First-principles data

Task: estimate the optB88-vdW//rev-vdW-DF2 result for NH on Si-terminated tetragonal MoSi<sub>2</sub>(112) at an initial Si adatom coverage of 16.9 × 10¹⁴ cm⁻² (1.24 nm² cell) (remark: the same calculation in rev-vdW-DF2 missed its lab check on clean surfaces; the surface itself rearranges; the layer rearranges into a lower form than its reference).
Answer: formation energy referenced to gas-phase NH<sub>3</sub> and H<sub>2</sub> -1.26 eV and shift in adsorption energy vs. the clean surface (positive if weaker) -0.60 eV

Q: What does RPBE//rev-vdW-DF2 give for SiClF<sub>2</sub> on Si-terminated TaSi<sub>2</sub>(10-12) (remark: the same calculation in rev-vdW-DF2 missed its lab check)?
A: The energy of formation from HF(g), SiH<sub>4</sub>(g), HCl(g) and H<sub>2</sub>(g) is -3.11 eV.

Q: What does HSE06 (relaxed in HSE06) give for an interstitial O<sub>2</sub> molecule in amorphous In-Ga-Zn oxide (In:Ga:Zn = 1:3:2) (at a site beside a void where it rests at charge 0 as a triplet O2 molecule, with O bonded to no metal, and O bonded to no metal, Fermi level at the conduction band minimum, against O2 gas) (remark: a learned potential made the glass; not checked against measurements, and a related check on crystals missed; without dispersion; one site in one model)?
A: The defect formation energy, q = 0 is 1.12 eV, the defect formation energy, q = -1 is 0.43 eV and the defect formation energy, q = -2 is 0.05 eV.

Task: estimate the r²SCAN+rVV10//rev-vdW-DF2 result for NHN adsorbed on N/Ti-terminated TiN(100) (remark: the same calculation in rev-vdW-DF2 missed its lab check).
Answer: formation energy referenced to gas-phase NH<sub>3</sub> and H<sub>2</sub> 2.01 eV

Q: What does RPBE//rev-vdW-DF2 give for CH<sub>3</sub>C(O)CHC(CH<sub>2</sub>)O* on Co(0001) (remark: the same calculation in rev-vdW-DF2 missed its lab check)?
A: The formation energy w.r.t. CH<sub>4</sub>(g) + H<sub>2</sub>O(g) + H<sub>2</sub>(g) is 7.28 eV.

Task: estimate the HSE result for the F dopant at the O site of amorphous Ga-Zn-O with cation ratio Ga:Zn = 1:1 (at an O site originally bonded to Ga at 1.80 Å, Zn at 1.85 Å, Zn at 1.96 Å, Fermi level at the conduction band minimum, against ½F2 and ½O2) (remark: a learned potential made the glass; not checked against measurements; one site in one model; includes a lasting rearrangement of the glass).
Answer: defect formation energy, q = +1 -0.08 eV

Task: estimate the RPBE//rev-vdW-DF2 result for NH2 adsorbed on Mo(110) precovered with 1.7 PhEt per nm² (1.75 nm² cell, PhEt: ethylbenzene) (remark: the same calculation in rev-vdW-DF2 missed its lab check on clean surfaces; the search may have missed a lower arrangement of the layer).
Answer: formation energy referenced to gas-phase NH<sub>3</sub> and H<sub>2</sub> -0.46 eV

Task: estimate the HSE06 (relaxed in HSE06) result for O_i in amorphous InGaZnO<sub>4</sub> generated with a cooling rate of 270 K/ps (at a site where it rests at charge 0 as a peroxide ion, with O bonded to Zn at 2.00 Å, In at 2.09 Å, and O bonded to In at 2.12 Å, Zn at 2.27 Å, Zn at 2.32 Å, Fermi level at the conduction band minimum, against ½O2) (remark: a learned potential made the glass; not checked against measurements, and a related check on crystals missed; one site in one model).
Answer: defect formation energy, q = 0 0.78 eV

Task: estimate the HSE06 (relaxed in HSE06) result for N_O in amorphous In-Ga-Zn-O (In:Ga:Zn = 2:1:1) (at an O site originally bonded to Ga at 1.87 Å, In at 2.10 Å, In at 2.25 Å, Fermi level at the conduction band minimum, against ½N2 and ½O2) (remark: a learned potential made the glass; not checked against measurements, and a related check on crystals missed; one site in one model).
Answer: defect formation energy, q = +1 5.01 eV, defect formation energy, q = 0 4.50 eV and defect formation energy, q = -1 3.78 eV

Q: What does HISS give for near-interfacial V_O in an amorphous Al<sub>2</sub>O<sub>3</sub>/SiO<sub>2</sub> bilayer, both layers amorphous (1.2 Å into the amorphous Al2O3 from interface 2, at a site bonded to 2 Al, Fermi level at the VBM of amorphous Al2O3, against O2 molecules) (remark: one site in one model; not checked against measurements)?
A: The formation energy (q = +1) is 3.09 eV and the formation energy (q = 0) is 6.10 eV.

Q: What does optB88-vdW//rev-vdW-DF2 give for Ru(C2H5)(CO)2 adsorbed on Ru(10-11) (remark: the same calculation in rev-vdW-DF2 missed its lab check; some starts fell apart, so it may be short-lived)?
A: The formation energy ΔE<sub>f</sub> with respect to solid ruthenium and gaseous CH<sub>4</sub>, H<sub>2</sub>O and H<sub>2</sub> is 2.77 eV.

Q: What does optB88-vdW//rev-vdW-DF2 give for AlF<sub>2</sub>* on Rh(111) (remark: the same calculation in rev-vdW-DF2 missed its lab check)?
A: The E<sub>f</sub> [reference phases: Al(s), HF(g), H<sub>2</sub>(g)] is -4.33 eV.

Task: estimate the optB88-vdW//rev-vdW-DF2 result for CHNH2 adsorbed on Al-terminated γ-TiAl(110) (remark: the same calculation in rev-vdW-DF2 missed its lab check).
Answer: formation energy w.r.t. CH<sub>4</sub>(g) + NH<sub>3</sub>(g) + H<sub>2</sub>(g) 1.04 eV

Q: What does optB88-vdW//rev-vdW-DF2 give for Ir(CF3C(O)CC(CF3)O)(CO)2 adsorbed on Ir(211) (remark: the same calculation in rev-vdW-DF2 missed its lab check; some starts fell apart, so it may be short-lived)?
A: The formation energy (reference states: Ir(s), CH<sub>4</sub>(g), H<sub>2</sub>O(g), HF(g), H<sub>2</sub>(g)) is 10.17 eV.

Task: estimate the optB88-vdW//rev-vdW-DF2 result for CH<sub>3</sub>CH<sub>2</sub>CH<sub>2</sub> on Al-terminated Al<sub>3</sub>Ta(110) (remark: the same calculation in rev-vdW-DF2 missed its lab check).
Answer: formation energy referenced to gas-phase CH<sub>4</sub> and H<sub>2</sub> 1.46 eV

Task: estimate the HSE result for F_O in amorphous In-Ga-Zn-O (In:Ga:Zn = 2:1:2) (at an O site originally bonded to Zn at 1.97 Å, In at 2.04 Å, In at 2.09 Å, Fermi level at the conduction band minimum, against ½F2 and ½O2) (remark: a learned potential made the glass; not checked against measurements; one site in one model).
Answer: defect formation energy, q = +1 -1.44 eV and defect formation energy, q = -1 1.49 eV

Q: What does HSE06 (relaxed in HSE06) give for F interstitial in amorphous In-Ga-Zn-O (In:Ga:Zn = 3:1:1) (at a site where it rests at charge -1 as a fluoride ion, with F bonded to In at 2.11 Å, In at 2.30 Å, Fermi level at the conduction band minimum, against ½F2) (remark: a learned potential made the glass; not checked against measurements; one site in one model)?
A: The defect formation energy, q = -1 is -2.63 eV.

Q: What does r²SCAN+rVV10//rev-vdW-DF2 give for CH<sub>3</sub>NCH on Si-terminated CoSi<sub>2</sub>(111) (remark: the same calculation in rev-vdW-DF2 missed its lab check)?
A: The formation energy w.r.t. CH<sub>4</sub>(g) + NH<sub>3</sub>(g) + H<sub>2</sub>(g) is 2.04 eV.

Task: estimate the RPBE//rev-vdW-DF2 result for PH on Al-terminated RuAl(100) (remark: the same calculation in rev-vdW-DF2 missed its lab check).
Answer: formation energy referenced to gas-phase PH<sub>3</sub> and H<sub>2</sub> -0.46 eV

Q: What does HSE06 (relaxed in HSE06) give for one excess H2O in molecular or dissociated (2 OH) form in a-InGaZnO (In/Ga/Zn = 1/1/2) (mean over sites beside voids, Fermi level at the conduction band minimum, against water vapour) (remark: a learned potential made the glass; not checked against measurements, and a related check on crystals missed; without dispersion)?
A: The formation energy (charge 0, as two hydroxyls) is -1.02 eV and the formation energy (charge 0, as a whole molecule) is -0.45 eV.

Task: estimate the optB88-vdW//rev-vdW-DF2 result for Ti(cyclo[CCHCHCHCH])(N(CH3)2)3 adsorbed on Al-terminated Al3Ti(110) (remark: the same calculation in rev-vdW-DF2 missed its lab check).
Answer: formation energy ΔE<sub>f</sub> with respect to solid titanium and gaseous CH<sub>4</sub>, NH<sub>3</sub> and H<sub>2</sub> 7.98 eV

Q: What does optB88-vdW//rev-vdW-DF2 give for Ni(CO)<sub>3</sub> on Al/Ni-terminated NiAl(110) with 5.3 preadsorbed Al(CH<sub>3</sub>) per nm² (0.94 nm² cell) (remark: the same calculation in rev-vdW-DF2 missed its lab check on clean surfaces)?
A: The formation energy ΔE<sub>f</sub> with respect to solid nickel and gaseous CH<sub>4</sub>, H<sub>2</sub>O and H<sub>2</sub> is 4.43 eV and the shift in adsorption energy vs. the clean surface (positive if weaker) is 0.12 eV.

Q: What does RPBE//rev-vdW-DF2 give for cyclic CCHCHCHCH adsorbed on the Si-terminated TiSi(210) surface (lattice parameters b < c < a) (remark: the same calculation in rev-vdW-DF2 missed its lab check)?
A: The formation energy referenced to gas-phase CH<sub>4</sub> and H<sub>2</sub> is 6.47 eV.

Q: What does r²SCAN+rVV10//rev-vdW-DF2 give for CH3N(C)CH2CHCH2 adsorbed on Ni(111) (remark: the same calculation in rev-vdW-DF2 missed its lab check)?
A: The formation energy w.r.t. CH<sub>4</sub>(g) + NH<sub>3</sub>(g) + H<sub>2</sub>(g) is 5.05 eV.